Formula & Case & Theory & Remark & Pseudocubic lattice parameter, shortest axis [angstrom] & Intermediate pseudocubic lattice constant [angstrom] & Longest edge of the pseudocubic cell [angstrom] \\
\hline
monoclinic (P21/c) ZrO2 with Y on 6.25% of the cation sites and W on 3.12% of the cation sites & stress-free, one quasi-random Zr29Y2WO64 cell & PBEsol & not checked against measurements & 5.139 & 5.220 & 5.303 \\
Ti-doped monoclinic Hf0.75Zr0.25O2 (P21/c) with 6.25% of cation sites substituted & zero stress, one Hf23Zr7Ti2O64 special quasirandom structure (SQS) & PBEsol & not checked against measurements & 5.088 & 5.165 & 5.268 \\
Hf0.5Zr0.5O2, tetragonal, S.G. P42/nmc, cation sites 6.25% Y and 3.12% W & zero stress, one Zr15Hf14Y2WO64 special quasirandom structure (SQS) & LDA & not checked against measurements & 5.031 & 5.060 & 5.094 \\
calcium and tungsten co-doped ZrO2, antipolar orthorhombic phase (Pbca), at 6.25% and 6.25% of cation sites, respectively & zero stress, one Zr28Ca2W2O64 special quasirandom structure (SQS) & r2SCAN+rVV10 & not checked against measurements & 5.038 & 5.092 & 5.255 \\
monoclinic (P21/c) ZrO2 with La on 12.5% of the cation sites and Mo on 6.25% of the cation sites & stress-free, one quasi-random Zr26La4Mo2O64 cell & HSE06 & not checked against measurements; the monoclinic phase is strongly distorted & 5.177 & 5.224 & 5.496 \\
lanthanum and phosphorus co-doped HfO2, antipolar orthorhombic phase (Pbca), at 3.12% and 3.12% of cation sites, respectively & zero stress, one Hf30LaPO64 special quasirandom structure (SQS) & PBEsol & not checked against measurements & 5.010 & 5.085 & 5.246 \\
tetragonal (P42/nmc) HfO2 with Sc on 6.25% of the cation sites and H on 3.12% of the anion sites & stress-free, one quasi-random Hf30Sc2O62H2 cell & r2SCAN+rVV10 & not checked against measurements & 5.045 & 5.047 & 5.169 \\
Hf0.5Zr0.5O2, tetragonal, S.G. P42/nmc, cation sites 9.38% Ga and 9.38% P & zero stress, one Hf13Zr13Ga3P3O64 special quasirandom structure (SQS) & LDA & not checked against measurements; the tetragonal cell is distorted, and is tetragonal only on average & 4.999 & 5.004 & 5.120 \\
barium and tantalum co-doped ZrO2, antipolar orthorhombic phase (Pbca), at 6.25% and 12.5% of cation sites, respectively & zero stress, one Zr26Ta4Ba2O64 special quasirandom structure (SQS) & LDA & not checked against measurements & 5.016 & 5.057 & 5.237 \\
non-polar orthorhombic (Pbcn) HfO2 with Y on 6.25% of the cation sites and V on 6.25% of the cation sites & stress-free, one quasi-random Hf28Y2V2O64 cell & LDA & not checked against measurements & 4.905 & 5.111 & 5.592 \\
non-polar orthorhombic HfO2 (space group Pbcn) co-doped with 3.12 cat.% Mg and 6.25 cat.% Ta & zero stress, one Hf29Ta2MgO64 special quasirandom structure (SQS) & r²SCAN & not checked against measurements & 4.889 & 5.210 & 5.732 \\
lanthanum and tantalum co-doped Hf0.5Zr0.5O2, antipolar orthorhombic phase (Pbca), at 6.25% and 6.25% of cation sites, respectively & ε_xx = ε_yy = 0% referred to the polar phase's (001) plane, this phase's own lowest-energy orientation, one SQS realization, Hf14Zr14La2Ta2O64 & r²SCAN & not checked against measurements & 5.063 & 5.089 & 5.291 \\
P42/nmc-phase Hf0.5Zr0.5O2 whose cation sites are 12.5% Ho and whose O sites are 3.12% vacant, the vacancies compensating the dopant & zero stress, one Hf14Zr14Ho4O62 special quasirandom structure (SQS) & HSE06 & not checked against measurements; the tetragonal cell is distorted, and is tetragonal only on average & 5.115 & 5.117 & 5.164 \\
(Sc, H)-codoped Pbcn Hf0.5Zr0.5O2 with 3.12% of the cations replaced by Sc and 1.56% of the anions by H & zero stress, one Zr16Hf15ScO63H special quasirandom structure (SQS) & r2SCAN+rVV10 & not checked against measurements & 4.956 & 5.201 & 5.680 \\
antipolar Pbca phase of HfO2 with Mg substituted on 3.12% of the cation sites and 1.56% of the O sites vacant for charge compensation & ε_xx = ε_yy = +2% referred to the polar phase's (001) plane, this phase's own lowest-energy orientation, one SQS realization, Hf31MgO63 & LDA & not checked against measurements & 4.874 & 5.075 & 5.277 \\
antipolar Pbca phase of ZrO2 with Ga substituted on 12.5% of the cation sites and 3.12% of the O sites vacant for charge compensation & ε_xx = ε_yy = -2% referred to the polar phase's (111) plane, this phase's own lowest-energy orientation, one SQS realization, Zr28Ga4O62 & r2SCAN+rVV10 & not checked against measurements & 4.994 & 5.040 & 5.202 \\
antipolar Pbca phase of Hf0.5Zr0.5O2 with Be substituted on 3.12% of the cation sites and 1.56% of the O sites vacant for charge compensation & ε_xx = ε_yy = 0% referred to the polar phase's (111) plane, this phase's own lowest-energy orientation, one SQS realization, Zr16Hf15BeO63 & LDA & not checked against measurements & 4.979 & 5.031 & 5.200 \\
antipolar orthorhombic (Pbca) Hf0.5Zr0.5O2 with Li on 6.25% of the cation sites and compensating vacancies on 4.69% of the O sites & stress-free, one quasi-random Hf15Zr15Li2O61 cell & r2SCAN+rVV10 & not checked against measurements & 4.999 & 5.103 & 5.221 \\
polar orthorhombic (Pca21) Hf0.5Zr0.5O2 with Lu on 6.25% of the cation sites and compensating vacancies on 1.56% of the O sites & ε_xx = ε_yy = 0% referred to the polar phase's (111) plane, this phase's own lowest-energy orientation, one SQS realization, Hf15Zr15Lu2O63 & PBEsol & not checked against measurements & 5.045 & 5.086 & 5.242 \\
P21/c ZrO2 co-doped with 3.12% Al on the cation sublattice and 1.56% H on the anion sublattice & zero stress, one Zr31AlO63H special quasirandom structure (SQS) & HSE06 & not checked against measurements & 5.145 & 5.180 & 5.330 \\
monoclinic (P21/c) Hf0.25Zr0.75O2 with Ca on 6.25% of the cation sites and compensating vacancies on 3.12% of the O sites & stress-free, one quasi-random Zr23Hf7Ca2O62 cell & LDA & not checked against measurements & 5.091 & 5.183 & 5.250 \\
orthorhombic antipolar Hf0.25Zr0.75O2 (space group No. 61, Pbca) containing germanium on 3.12% of its cation sites & zero stress, one Zr24Hf7GeO64 special quasirandom structure (SQS) & LDA & not checked against measurements & 4.973 & 5.017 & 5.190 \\
tetragonal (P42/nmc) ZrO2 with Y on 12.5% of the cation sites and compensating vacancies on 3.12% of the O sites & clamped to the polar phase's (001) plane at 0% biaxial strain, in its own lowest orientation, one quasi-random Zr28Y4O62 cell & LDA & not checked against measurements; the tetragonal cell is distorted, and is tetragonal only on average & 5.053 & 5.056 & 5.220 \\
polar orthorhombic (Pca21) Hf0.5Zr0.5O2 with Er on 6.25% of the cation sites and compensating vacancies on 1.56% of the O sites & ε_xx = ε_yy = +2% referred to the polar phase's (111) plane, this phase's own lowest-energy orientation, one SQS realization, Hf15Zr15Er2O63 & PBEsol & not checked against measurements & 5.091 & 5.117 & 5.291 \\